Simulation summary

With TASK on r2SCAN geometries, we obtain for Fd-3m Si with [Zn_Si] = 1.5×10²¹ cm⁻³ (3.12% of lattice sites) (periodically doped with neutral impurities, r2SCAN cell parameters from before doping, excluding SOC) (remark: not checked against measurements) a calculated host bandgap before doping of 1.024 eV.
Calculations on In-substituted cubic ZnS (F-43m) ([In] = 1.6×10²¹ cm⁻³, 6.25% of Zn sites) (periodically doped with neutral impurities, r2SCAN cell parameters from before doping, excluding SOC) with LAK on r2SCAN geometries (remark: not checked against measurements) yield a calculated host bandgap before doping of 3.190 eV and a calculated gap between occupied and unoccupied bands of the doped supercell at the sampled k-points of 0.225 eV.